WS2 (space group P-62c) by r2SCAN+D4 → heat of formation -0.9 eV per atom; vs experiment: WS2 (P63/mmc): formation enthalpy = -62 kcal/mol (298 K)
ZnAl2As2Te (space group C222_1) by r2SCAN → modulus of rigidity (G) 36 GPa, modulus of elasticity in tension 91 GPa
Rb2GeBr4 (space group P2_1/m) by derived from HSE06, and from the study of self-trapping (r2SCAN, with the carrier's self-interaction removed) → calculated Eg − STH level depth 1.87 eV
La3Bi5O12 (space group C2/m) by r2SCAN → crystallographic density Dx 7.62 g/cc, energy relative to the most stable decomposition products 50 meV/atom, cohesive energy per atom 5.07 eV per atom
SrCu9Al4 (0001) surface (space group R3c) by r2SCAN → surface energy γ 1.5 J/m^2
Li3TaO4 (space group Pmn21) by an optimally tuned hybrid (PBE-based, with a spin-orbit correction) → calculated difference between the minimum direct gap and the fundamental gap with the optimally tuned hybrid functional 0.24 eV
CsCuMo3O10 (space group Pna21) by r2SCAN+U → heat of formation -1.8 eV per atom
Na2(BH4)Cl (space group P-3m1) by r2SCAN+rVV10 → crystallographic density Dx 1.67 g/cc, energy relative to the most stable decomposition products 29 meV/atom, cohesive energy per atom 3.20 eV per atom
SrPb6Cu2Se2S6 (space group P1) by r2SCAN → crystallographic density Dx 6.92 g/cc, energy relative to the most stable decomposition products 47 meV/atom, cohesive energy per atom 3.65 eV per atom
Cs8(NO2)(N3)7 (space group Pmm2) by derived from HSE06, and from the study of self-trapping (r2SCAN, with the carrier's self-interaction removed), with any spin-orbit correction → calculated separation of the self-trapped hole level from the CBM (any SOC correction included in the gap) 1.34 eV
Hg3ScHf5N5 (space group P3m1) by r2SCAN → energy relative to the most stable decomposition products 53 meV/atom, cohesive energy per atom 5.81 eV per atom, N(EF) 0.25 per eV per atom
HgCdGeS4 (space group I-4) by HSE06+D3 → volume 24 Å³ per atom
NaY2S3 (01-13) surface (space group P-3m1) by r2SCAN → surface energy γ 0.6 J/m^2
CuTa16Mo7O48 (space group P1) by r2SCAN+U → bulk modulus B0 172 GPa
Ba2SrZrH2O4 (space group P21/c) by r2SCAN → magnetic moment per atom 0.0 μB per atom
Sc2Co3Al9 (space group C2/c) by r2SCAN → volume 15 Å³ per atom
Cu15Mg8GaSi8Se24S8 (101) surface (space group P1) by r2SCAN → surface energy γ 0.5 J/m^2
Zn2SiO4 (space group I-42d) by r2SCAN → ion-clamped dielectric constant (r²SCAN) 3.22
orthorhombic NbO(PO4) (space group Pnma) by the study of doping limits (r2SCAN, against HSE06's band edges) → n-type Fermi-level limit below EC -0.55 eV
perovskite GdNiO3 (11-2) surface (space group Pnma) by r2SCAN → surface energy γ 1.4 J/m^2
Mn2Au2OS3 (space group P3m1) by r2SCAN → calculated E_gap 0.0 eV
MgPt4Sn7 (112) surface (space group I-42m), slab: large by BEEF-vdW, on RPBE's structures → adsorption energy ΔE_O calculated with the BEEF-vdW functional 0.47 eV, ΔE_CO* (BEEF-vdW) -0.56 eV, BEEF-vdW adsorption energy difference E_ads(O) − E_ads(CO) 1.03 eV
Li5TiP3 (space group Imm2) by HSE06 → volume 17 Å³ per atom
LiBiSc2Mo6O24 (space group P2_1) by r2SCAN → crystallographic density Dx 3.58 g/cc, energy relative to the most stable decomposition products 68 meV/atom, cohesive energy per atom 5.58 eV per atom